{"compound": "monoclinic HfO2(-111), initially bare, with 10.7 HBr per nm² added", "system": "recoil ejection of H3O from the surface, H3O kicked as a whole along the outward surface normal, no covalent bonds to the surface, O 1.57 Å below the highest atom, 1.31 nm² cell, 0 K", "method": "RPBE on r²SCAN geometries", "remark": "not checked against measurements; it's an ion on the surface but leaves neutral, so this includes moving an electron", "frozen-atom removal energy (to take neutral H3O far away with every atom frozen) [eV]": 4.65}